Computed values

MnVTa (space group Imma, no. 74) was studied in PET-OMat-S (machine-learned potential), where its lowest zone-center optical phonon frequency (negative if imaginary) equals 142.7 cm^-1. Within DFT (LDA), D03 WTa3 (space group Fm-3m, no. 225) is found to have a lowest zone-center optical phonon frequency (negative if imaginary) of 152.3 cm^-1. Ga2Ni2RuCuCr2 (space group C222, no. 21) was studied in PET-OMat-S (machine-learned potential) (remark: not the ground state), where its lowest zone-center optical phonon frequency (negative if imaginary) equals 72.18 cm^-1. D022 InPd3 (uniaxial [110] strain of +0.75%) was studied in DFT-PBEsol, where its lowest zone-center optical phonon frequency (negative if imaginary) equals 138.0 cm^-1. Within DFT (r2SCAN), BaCuYSe3 (space group P21/m) is found to have a lowest zone-center optical phonon frequency (negative if imaginary) of 47.99 cm^-1, an orientation-averaged phonon thermal conductivity at 300 K of 1.392 W/(m K) and an orientation-averaged phonon thermal conductivity at 300 K for isotopically pure material of 1.399 W/(m K). Ti4AuIn3 (space group P4/mmm) was studied in SevenNet-l3i5 (machine-learned potential), where its lowest zone-center optical phonon frequency (negative if imaginary) equals 43.49 cm^-1. Within DFT-PBEsol, ordered Sn0.25Ge0.75 (space group R-3m, no. 166) (uniaxial [11-20] strain of +3%) is found to have a lowest zone-center optical phonon frequency (negative if imaginary) of 36.08 cm^-1. Within DFT-PBEsol, AgNi4Nd (space group F-43m, no. 216) is found to have a lowest zone-center optical phonon frequency (negative if imaginary) of 120.7 cm^-1. InKSe (space group Cmcm, no. 63) was studied in PET-MAD-S 1.6 (machine-learned potential), where its lowest zone-center optical phonon frequency (negative if imaginary) equals 55.71 cm^-1. Within DFT-PBEsol, Mo2WVSi8 (space group P4/mmm, no. 123) is found to have a lowest zone-center optical phonon frequency (negative if imaginary) of 111.3 cm^-1, a phonon resistivity ρ_ph perpendicular to c at T = 300 K of 17.93 μΩ-cm, a phonon resistivity ρ_ph parallel to c at T = 300 K of 60.42 μΩ-cm, a λ of 0.170 and an electronic MFP λ_e (T = 300 K) of 16.57 nm. Ag2ZnSiS2Se2 (space group Fmm2) (on the lattice of Ag2CdSiS2Se2) was studied in PET-OMAD-S (machine-learned potential), where its lowest zone-center optical phonon frequency (negative if imaginary) equals 43.20 cm^-1. ErCsS2 (space group R-3m, no. 166) was studied in PET-OMat-S (machine-learned potential), where its lowest zone-center optical phonon frequency (negative if imaginary) equals 51.38 cm^-1. Within SevenNet-l3i5 (machine-learned potential), Hg4AuZr (space group P6/mmm, no. 191) is found to have a lowest zone-center optical phonon frequency (negative if imaginary) of 26.80 cm^-1. Within DFT-PBEsol, PdNiLaAs2 (space group I-4m2, no. 119) (biaxially strained by +1.5% in the (110) plane) is found to have a lowest zone-center optical phonon frequency (negative if imaginary) of -38.60 cm^-1. Within PET-OMat-S (machine-learned potential), SnTl2ZnAs4 (space group I-42m, no. 121) is found to have a lowest zone-center optical phonon frequency (negative if imaginary) of 28.70 cm^-1. InPd7 (space group I4/mmm, no. 139) (uniaxial [100] strain of +3%) was studied in hybrid DFT (HSE06), where its lowest zone-center optical phonon frequency (negative if imaginary) equals 89.49 cm^-1.